DFT results

[DFT (LDA)] Sc₂InAlN₄ in P2/m, +2.25% uniaxial strain along [001], other dimensions held: average electron effective mass = 0.51 m0
[MACE-MPA-0 (machine-learned potential)] SnSiO₄ in P2, -1.6% biaxial strain in the (100) plane: atomic volume = 14.5 Å³ per atom
[DFT-PBEsol] SnSiGe2 in P-4m2, +3.6% uniaxial strain along [001] (remark: without LO-TO splitting): highest Γ-point phonon frequency = 352 cm⁻¹
[MACE-MPA-0 (machine-learned potential)] KCuO in P4/mmm: Hill shear modulus = 18.87 GPa, VRH-averaged elastic modulus E = 47.31 GPa, maximum zone-centre phonon frequency ω_max of the modelled cell = 732.1 cm⁻¹, Hill-averaged Poisson ratio = 0.254, longitudinal sound speed in the polycrystalline material = 4.231 km/s, isotropic aggregate V_S = 2.431 km/s
[DFT-PBEsol] Pt₈Ge₃Si in P6̄m2: atomic volume = 15.2 Å³ per atom
[DFT-PBE] AgHTa₂O₆ in R3: hole effective mass m_h* harmonically averaged over directions = 3.010 m0
[vdW-DF-C09] Ti₈Si₇Ge in P2/m, +2.4% uniaxial strain along [100]: near-Fermi-level density of states (DOS, window half-width ≈ 0.4 eV) = 0.588 states/eV per atom
[DFT-PBEsol] Si3Ge2Sn in P3m1, +3.6% biaxial strain in the (0001) plane, other dimensions held: computed band gap = 0.00 eV
[DFT-PBEsol] magnesium monoxide (MgO) in Fm3̄m, +3% uniaxial strain along [111], other dimensions held: average electron effective mass = 0.33 m0
[DFT-PBE] iron monoaluminide (FeAl) in Pm3̄m: a-axis length = 2.881 Å, D_calc = 5.749 g/cm³, mean nearest-neighbor separation = 2.495 Å; vs measured: a = 2.905 Å (CsCl type (B2)), density = 5.6 g/cm³
[vdW-DF-cx] InGaAl2Se6 in Cm (remark: doubtful: it includes the strain energy of another functional's geometry): E_form = -0.65 eV/atom
[PBE+D3(BJ)] InGa₃P₄ in P4̄m2, on the lattice of InGa3As4: computed band gap = 0.67 eV
[DFT-PBEsol] Sr2ScNbO6 in Amm2, -1.5% biaxial strain in the (010) plane: maximum distance from O to its first-shell neighbors = 2.142 Å, ε_zz (z normal to the (010) plane) = 1.070 %
[DFT-PBE] Cu₂KSe₂ in I4/mmm: near-Fermi-level density of states (DOS, window half-width ≈ 0.2 eV) = 0.512 states/eV per atom
[PET-OMAD-S (machine-learned potential)] 3R-tantalum disulphide in R3m (remark: doubtful: it includes the strain energy of another functional's geometry): E_form = -1.12 eV/atom; vs measured: TaS2 (phase not stated): formation enthalpy = -354 kJ/mol, or -1.223 eV/atom (298.15 K)
[DFT-PBE] Pt8GeSi7 in Cm: avg. NN distance at the Pt site (10 neighbors) = 2.708 Å